| crystal | symmetry | functional | calculated bandgap [eV] |
|---|---|---|---|
| RbCaSb | P-6m2 | r2SCAN+rVV10 | 0.59 |